HfPt$_2$Se$_2$S$_3$Te in Cm, #8 | PBE+D3(BJ) | enthalpy of formation -0.67 eV atom⁻¹
TiSnS$_2$Se$_2$ in Pm, #6, free-standing 2D crystal, number of layers: 1 | LDA (remark: doubtful: it includes the strain energy of another functional's geometry) | enthalpy of formation -0.78 eV atom⁻¹
4H-zinc monoselenide in P6$_3$mc, #186 | PBEsol | enthalpy of formation -0.66 eV atom⁻¹ [expt.: ZnSe (F-43m): formation enthalpy = -163.2 kJ/mol (298 K)]
MnBi$_2$Se$_2$Te$_2$ in R3m, #160, free-standing 2D crystal, number of layers: 1 | MACE-MPA-0+D3(BJ) (machine-learned potential) | enthalpy of formation -0.28 eV atom⁻¹
ordered GaP$_{0.5}$As$_{0.5}$ in P3m1, #156 | PET-OMAD-S (machine-learned potential) | enthalpy of formation -0.34 eV atom⁻¹
CrMo3FeCoB4 in Pm | PBEsol (remark: doubtful: it includes the strain energy of another functional's geometry) | enthalpy of formation -0.46 eV atom⁻¹
ScVGe$_2$Si$_2$ in Amm2, #38 | MACE-MPA-0 (machine-learned potential) | enthalpy of formation -0.28 eV atom⁻¹
GeSi4 in C2/m | AM05 (remark: doubtful: it includes the strain energy of another functional's geometry) | enthalpy of formation 0.01 eV atom⁻¹
Ga$_3$PAsSb in Imm2, #44 | PBE | enthalpy of formation -0.27 eV atom⁻¹
ZrTi3VN5 in I4mm | MACE-MPA-0 (machine-learned potential) | enthalpy of formation -1.58 eV atom⁻¹
Sb4P3I3, sheet | PET-MAD-S 1.6 (machine-learned potential) | enthalpy of formation -0.06 eV atom⁻¹
OsRuP4 in P21/c | PBEsol | enthalpy of formation -0.66 eV atom⁻¹